DFT results

V_O in a-In-Ga-O (In:Ga = 1:5) by HISS (remark: a learned potential made the glass; not checked against measurements) => σ over sites of the lowest single-hop barrier for vacancy migration, charge +2 0.52 eV
Nb5Ge3 [No. 193], relaxed using the r2SCAN functional by PBEsol + Boltzmann transport with a constant mean free path (remark: the same calculation in r2SCAN missed its lab check; the mean Hall coefficient's sign depends on the scattering that is assumed) => effective carrier density derived from the magnitude of the averaged Hall coefficient at 295 K 1.39 ×10²² cm⁻³, 295 K Hall mobility per nm of MFP 1.64 cm2/V·s
freestanding (011)-oriented monoclinic ZrO2 (P21/c) thin film with a thickness of 12 cation layers, bare surfaces by PBEsol on r2SCAN+rVV10 geometries (remark: not checked against measurements) => surface formation energy (mean of both faces) 1.49 J m-2, ΔE_tot w.r.t. the bulk P21/c phase 294.1 meV per cation, vacuum-level difference ΔE_vac between the two sides (absolute value) 0.00 eV
amorphous In-Ga-Zn-O (In:Ga:Zn = 4:2:3), In atom (bonded to 5 O at 2.09 to 2.24 Å), pristine, quenched model 4 by LAK on r2SCAN geometries (remark: such values missed their lab check, which had only other elements; a learned potential made the glass) => ¹¹⁵In NQCC (C_Q) 224 MHz